First-principles data

Within DFT-PBEsol, Ga substituting for Si in Zn2SiO5 [Imm2] (1 in 4) is found to have a total spin moment per cell of 1 μB and a largest atomic spin magnetic moment of 0.172 μB.

Within DFT-PBEsol, a neutral Y vacancy (V_Y) in MgY2HfO6 [P2_1/c, #14] (supercell of 40 atoms) is found to have a total spin moment per cell of 3 μB and a largest atomic spin magnetic moment of 0.472 μB.

Pb on the In site (Pb_In) in Mn2InTaO6 [R3, #146] (substituted fraction x = 1/4) was studied in DFT-r2SCAN, where its total spin moment per cell equals 1 μB and its largest atomic spin magnetic moment equals 4.338 μB.

Within DFT (LDA), a neutral Na vacancy (V_Na) (next to 3 S and 3 Se) in Na2Nb2Se3S [P3m1, #156] (supercell of 32 atoms) (remark: doubtful) is found to have a total spin moment per cell of 0.000 μB and a largest atomic spin magnetic moment of 0.000 μB.

Within HSE12, a neutral Ta vacancy (V_Ta) (6-fold site) in Ta6CoC3S6 [C2/m, #12] (supercell of 32 atoms) is found to have a total spin moment per cell of 5.224 μB and a largest atomic spin magnetic moment of 2.552 μB.

Neutral interstitial K (K_i) in KH (potassium hydride) [Fm-3m, #225] (supercell of 32 atoms) was studied in DFT-PBEsol (remark: doubtful), where its total spin moment per cell equals 0.333 μB and its largest atomic spin magnetic moment equals 0.003 μB.

A neutral B vacancy (V_B) in α-CaB2H8 [Fddd, #70] (supercell of 44 atoms) was studied in DFT-r2SCAN, where its total spin moment per cell equals 0.999 μB and its largest atomic spin magnetic moment equals 0.070 μB.

Sr substituting for Y in beta-Y2Si2O7 [C2/m] (1 in 6) was studied in DFT-r2SCAN, where its total spin moment per cell equals 1 μB and its largest atomic spin magnetic moment equals 0.232 μB.

Pd on the Cu site (Pd_Cu) in AgCu2PS4 [Pmn2_1, #31] (dopant: Pd, 12.5%) was studied in DFT-HSE06, where its total spin moment per cell equals 1 μB and its largest atomic spin magnetic moment equals 0.603 μB.

A neutral O vacancy (V_O) in Ra2FeTaO6 [Fm-3m, #225] (supercell of 40 atoms) was studied in MS1 (remark: not the ground state), where its total spin moment per cell equals 18 μB and its largest atomic spin magnetic moment equals 4.075 μB.

Within DFT-PBEsol, Ge on the In site (Ge_In) (site 4 of 8) in In4P3As [P3m1, #156] (substituted fraction x = 1/24) (remark: doubtful) is found to have a total spin moment per cell of 0.370 μB and a largest atomic spin magnetic moment of 0.046 μB.

A neutral Rb vacancy in Rb2MnSe2 [Ibam] (30-atom cell) was studied in DFT-PBEsol (remark: not the ground state), where its total spin moment per cell equals 29 μB and its largest atomic spin magnetic moment equals 4.192 μB.

Within DFT-r2SCAN, Sn on the Sb site (Sn_Sb) (8-fold site) in Cs6AlSb3 [P2_1/m, #11] (substituted fraction x = 1/12) is found to have a total spin moment per cell of 1 μB and a largest atomic spin magnetic moment of 0.228 μB.

A neutral Mg vacancy (site 3 of 3) in CaMg6VO8 [P4/mmm] (32-atom cell) was studied in BLYP, where its total spin moment per cell equals 4 μB and its largest atomic spin magnetic moment equals 1.840 μB.

Within DFT-r2SCAN, Rh substituting for Fe in AgFe2GaTe4 [I-42m] (1 in 8) (remark: doubtful: the moment doesn't fit the electron count, so bands are partly filled on this k-mesh) is found to have a total spin moment per cell of 1.105 μB and a largest atomic spin magnetic moment of 3.355 μB.

Pt on the Ni site (Pt_Ni) in ilmenite-type nickel(II) titanate (substituted fraction x = 1/8) was studied in optPBE-vdW (remark: not the ground state), where its total spin moment per cell equals 14 μB and its largest atomic spin magnetic moment equals 1.521 μB.